DFT results

With HISS, we obtain for In4BNP4 in R3m a calculated direct band gap of 0.411 eV and a directional harmonic mean hole mass ⟨1/mh*⟩⁻¹ of 0.208 mₑ.
With LDA, we obtain for Mg2HgZn2Te5 in R3m, #160 (+2.25% shear deformation between [0001] and [11-20]) a calculated direct band gap of 0.719 eV.
Calculations on Rb2HfCl4Br2 in I4/m, #87 with HSE06 yield a calculated direct band gap of 5.118 eV.
With HSE06, we obtain for Cu4TiTe4 in I-42m, #121 (-0.75% uniaxial deformation along [110]) a calculated direct band gap of 1.832 eV.
With EV93, we obtain for Ba3SrTa2O9 in P-3m1, #164 (biaxially strained by -2% in the (0001) plane) a calculated direct band gap of 3.888 eV.
With DD-RSH-CAM, we obtain for RbTlIn2Cl4 in P2/m, #10 (biaxially strained by +1.2% in the (010) plane) a calculated direct band gap of 3.811 eV.
With DD-RSH-CAM, we obtain for 3R-AgAlO2 a calculated direct band gap of 5.130 eV.
Calculations on AlBN2 in Pmc21, #26 (at a pressure of 6 GPa) with HSE06 yield a calculated direct band gap of 6.212 eV.
With DD-r2SCANH+SOC, we obtain for CsKAuP in Ama2 (on the lattice of RbKAuP) a calculated direct band gap of 1.903 eV.
Calculations on Cd3Zn5S6Se2 in P3m1, #156 with HSE06 yield a calculated direct band gap of 1.837 eV and a directional harmonic mean hole mass ⟨1/mh*⟩⁻¹ of 0.470 mₑ.
With B3LYP+SOC, we obtain for Ge5Si3 in Cm, #8 (biaxially strained by +2% in the (010) plane) a calculated direct band gap of 1.149 eV, a ΔE vs. the undeformed cell of 9.565 meV per atom and an average in-plane normal stress (+ tensile, − compressive) of 3.274 GPa.
Calculations on InAlB2N4 in Pm with evGW@r2SCAN yield a calculated direct band gap of 3.914 eV.
Calculations on BaYSe2F in P4/mmm with HISS yield a calculated direct band gap of 3.071 eV.
With PBEsol0, we obtain for LuAlTa2O8 in Cmmm, #65 a calculated direct band gap of 4.824 eV.
Calculations on GaAl2P3 in I-4m2, #119 (-1.2% uniaxial deformation along [001]) with HSE06 yield a calculated direct band gap of 2.487 eV.
Calculations on GeSi4C5 in I-4, #82 with PBEsol yield a calculated direct band gap of 1.970 eV.
Calculations on K2MgGeSe4 in I-42m, #121 with HSE06 yield a calculated direct band gap of 3.005 eV.
Calculations on BaScGeF in P4/nmm, #129 with DD-r2SCANH yield a calculated direct band gap of 1.691 eV.
With MS1, we obtain for Na2PbBr4 in Cmmm, #65 a calculated direct band gap of 3.775 eV.
Calculations on Cd3Hg2S4Te in Imm2, #44 with r2SCAN+SOC yield a calculated direct band gap of 0.152 eV.
With HSE06, we obtain for Cu2GaBTe4 in I-4, #82 (+1% uniaxial deformation along [100]) a calculated direct band gap of 1.828 eV.
With CAM-B3LYP, we obtain for InGa2AlSb4 in P-42m, #111 ((001)-plane biaxial strain: +2%, cell clamped out of plane) a calculated direct band gap of 2.458 eV, a ΔE vs. the undeformed cell of 8.618 meV per atom and an average in-plane normal stress (+ tensile, − compressive) of 2.297 GPa.
Calculations on Cd2MgSeTe2 in Imm2, #44 with r2SCAN0 yield a calculated direct band gap of 2.753 eV.
With LDA, we obtain for K5AuO2Te in P4/mmm, #123 a calculated direct band gap of 1.439 eV.